{"formula": "indium nitride (InN)", "case": "interstitial Mg atom (Mgᵢ)", "xc": "DD-RSH-CAM", "distance from the Mg atom to its nearest neighbour, N (charge +2) [Å]": 2.10}